{"compound": "Si(100)-(2×1), with one H on each dimer atom, then modified (added HCl: 0.8 per nm²)", "system": "recoil ejection of Cl from the surface, kick along the outward normal to the Cl atom, which has 1 Cl-Si bond to the surface and is outermost, 1.18 nm² cell at 0 K", "method": "DFT (r2SCAN)", "remark": "this method missed its lab check on differences between elements' cohesive energies", "energy to remove a neutral Cl atom to infinity without relaxation [eV]": 4.14}